First-principles data

When an O vacancy near the interface of SiO2 on Si3N4 (4.1 Å into the amorphous SiO2 from interface 2, at a site bonded to 2 Si) is calculated with r2SCAN (remark: one site in one model; not converged with the cell's size; the same calculation in HSE06 missed its lab check), the Fermi level above the amorphous Si₃N₄ VBM at which charge states +2 and +1 have equal formation energy is 0.69 eV and the Fermi level above the amorphous Si₃N₄ VBM at which charge states +1 and -1 have equal formation energy is 1.27 eV.